DFT results

| crystal | system | functional | remark | result |
|---|---|---|---|---|
| single gas-phase pair of neutral W and Bi atoms | ΔE = E_pair − ΣE_atom, lowest electronic state identified | scalar-relativistic Hartree-Fock | not checked against measurements | interaction energy (0.45 Å apart) 8071.5 eV; interaction energy (0.5 Å apart) 5596.1 eV; interaction energy (0.6 Å apart) 2899.6 eV; interaction energy (0.7 Å apart) 1622.8 eV; interaction energy (0.8 Å apart) 951.3 eV; interaction energy (0.9 Å apart) 579.7 eV |
| single gas-phase pair of neutral Si and Re atoms | ΔE = E_pair − ΣE_atom, lowest electronic state identified | scalar-relativistic r2SCAN | not checked against measurements | interaction energy (0.6 Å apart) 815.4 eV; interaction energy (0.7 Å apart) 480.6 eV; interaction energy (0.8 Å apart) 296.9 eV |